Computed values

[scalar-relativistic LDA] an isolated pair of neutral Al and Hf atoms, lowest electronic state found, head-on collision, by centre-of-mass energy (remark: not checked against measurements): distance of closest approach r0 at E = 300 eV = 0.771 Å, distance of closest approach r0 at E = 1000 eV = 0.546 Å, distance of closest approach r0 at E = 3000 eV = 0.3792 Å
[HSE06-D3(BJ)//r2SCAN+rVV10] amorphous SiO2 with 4.1 OH/nm², reaction APTES → C9H22NO3Si* + H* (by N-H scission, opening one of the surface's Si-O bonds; APTES = (3-aminopropyl)triethoxysilane), A = 1.45 nm² per cell (remark: not checked against measurements; one patch of a glass that a learned potential made; the slab has a lower form): reaction energy from the separated reactants to the adsorbed products = -1.45 eV
[r2SCAN+rVV10] Hf0.5Zr0.5O2 (Pca2₁) doped with Ge at 6.25% of the cation sublattice, film orientation (111), +2% biaxial strain, single quasi-random Hf15Zr15Ge2O64 supercell, lowest unconstrained path located for switching 32 formula units (remark: not checked against measurements): polarization reversal barrier = 18.9 meV per formula unit
[r2SCAN] Mg and Zr co-doped wurtzite AlN (8.33% and 8.33% of cation sites, respectively), fully relaxed, single Al40Mg4Zr4N48 SQS, single domain (remark: not checked against measurements): e33 = 1.85 C m⁻², e31 = -0.64 C m⁻², e15 = -0.31 C m⁻², e31,f piezoelectric coefficient of a substrate-clamped film = -1.33 C m⁻²
[r2SCAN + spin-orbit coupling + a Boltzmann size-effect model] blue gold (AuIn2), orientation-averaged, single crystal, diffuse surface scattering (p = 0) (remark: not checked against measurements; its bulk resistivity comes from a calculation that missed its lab check): resistivity at 295 K for a film thickness of 5 nm = 19.4 uOhm cm, resistivity at 295 K for a film thickness of 10 nm = 14.2 uOhm cm, resistivity at 295 K for a film thickness of 20 nm = 11.3 uOhm cm, resistivity at 295 K for a film thickness of 50 nm = 9.58 uOhm cm
[PBEsol on r2SCAN geometries] Ir [Fm-3m], ruthenium on an iridium site at a coherent twin boundary (CTB) on (111) (remark: not checked against measurements): E_seg at the site nearest the fault plane, negative for binding = -0.042 eV
[PBEsol on rescaled r2SCAN geometries] Nb [Im-3m], substrate-free layer, 1.41 nm thick, parallel to the (110) plane, 6 monolayers, 300 K, transport along [1-1-1] (remark: not checked against measurements): width-normalized ballistic conductance = 25.4 G₀/nm, ballistic conductance normalised to cross-sectional area = 1.41 ×10¹⁵ S/m², ballistic conductance per unit area relative to bulk = 0.735, σ/σ_bulk (same constant τ) = 0.593
[dielectric-dependent range-separated hybrid r2SCAN] zirconium substituting for molybdenum next to one hydrogen adatom in free-standing monolayer 2H-MoS2 (remark: the same atoms are lower as another defect; such values missed their lab check): transition level ε(0/+1) measured from the VBM = 0.24 eV, transition level ε(0/+1) measured down from the CBM = 2.52 eV, absolute (+1/0) transition level (vacuum level = 0) = -6.42 eV, transition level ε(−1/0) measured from the VBM = 1.16 eV, transition level ε(−1/0) measured down from the CBM = 1.59 eV, absolute (0/-1) transition level (vacuum level = 0) = -5.49 eV